Formula & Symmetry & Case & Functional & Remark & Surface energy per unit area [J m⁻²] \\
\hline
(010)-oriented Mo$_3$Ti$_2$Si$_3$ surface & Ibam & 9.7 Å film & HSE & doubtful: it includes the strain energy of another functional's geometry & 2.74 \\
(010)-oriented NbCuO$_3$ surface & P$\bar{1}$ & 13.5 Å film & HISS & doubtful: it includes the strain energy of another functional's geometry & 0.62 \\
(001)-oriented Sn$_4$Cu$_2$Ni surface & C2/m & 10.3 Å film & SevenNet-0 (machine-learned potential) & - & 0.44 \\
(100)-oriented Ag$_2$MgGeS$_4$ surface & I$\bar{4}$ & 11.3 Å film & GGA-PBEsol & - & 0.60 \\
Fe2Pt2Ni5 & C2/m & (001) surface, 12.5 Å film & EAM (force field) & - & 2.22 \\
(11$\bar{2}$0)-oriented In$_2$Zn$_2$Mg$_2$Sr surface & R$\bar{3}$m & 9.2 Å film & PET-MAD-S 1.6 (machine-learned potential) & - & 0.74 \\
PtNi3Si4 & P21/m & (001) surface, 11.3 Å film & GGA-PBEsol & - & 1.95 \\
(110)-oriented AlN surface & P4$_2$/mnm & 9.4 Å film & LDA & doubtful: it includes the strain energy of another functional's geometry & 2.63 \\
(10$\bar{1}$1)-oriented μ-Ni$_7$Nb$_6$ surface & - & 4.1 Å film & GGA-PBEsol & - & 2.82 \\
(10$\bar{1}$0)-oriented Ni$_2$YMgSi$_2$ surface & P$\bar{3}$m1 & 13.9 Å film & r²SCAN & - & 2.08 \\
(010)-oriented NbRbS$_3$ surface & Cmc2$_1$ & 12.1 Å film & AM05 & doubtful: it includes the strain energy of another functional's geometry & 0.11 \\
(100)-oriented RhTi$_7$ surface & Immm & 4.6 Å film & GGA-PBEsol & - & 2.17 \\
(101)-oriented TaHfGe surface & P4/nmm & 10.2 Å film & PET-MAD-S 1.6 (machine-learned potential) & - & 2.78 \\
(001)-oriented Pt$_8$W surface & I4/mmm & 3.9 Å film & r2SCAN+SOC & doubtful: it includes the strain energy of another functional's geometry & 2.15 \\
(110)-oriented AgHfSc surface & Pnma & 8.5 Å film & GGA-PBEsol & - & 1.71 \\
Sc2CrH6 & Fm-3m & (111) surface, 3.7 Å film & r2SCAN+rVV10 & doubtful: it includes the strain energy of another functional's geometry & 1.19 \\
Y6CuSe3S2 & C2/m & (010) surface, 17.8 Å film & LDA & doubtful: it includes the strain energy of another functional's geometry & 1.21 \\
(100)-oriented Zn$_2$HgTe$_3$ surface & I$\bar{4}$m2 & 8.8 Å film & HSE12 & doubtful: it includes the strain energy of another functional's geometry & 0.22 \\
Zr2TiAl & Fm-3m & (110) surface, 7.2 Å film & HSE & doubtful: it includes the strain energy of another functional's geometry & 1.82 \\
(010)-oriented Cd$_3$S$_2$Se surface & Fdd2 & 18.8 Å film & r²SCAN & - & 0.41 \\
Rh2Sn & Pnma & (110) surface, 10.0 Å film & HSE & doubtful: it includes the strain energy of another functional's geometry & 1.78 \\
MgZrSb & I4/mmm & (001) surface, 14.7 Å film & HSE12s+SOC & doubtful: it includes the strain energy of another functional's geometry & 0.55 \\
(10$\bar{1}$0)-oriented In$_3$PdRh$_2$Y$_3$ surface & P$\bar{6}$2m & 6.5 Å film & PET-MAD-S 1.6 (machine-learned potential) & - & 1.36 \\
(001)-oriented Co$_4$HfGe$_6$ surface & I$\bar{4}$2m & 12.8 Å film & WC & doubtful: it includes the strain energy of another functional's geometry & 1.45 \\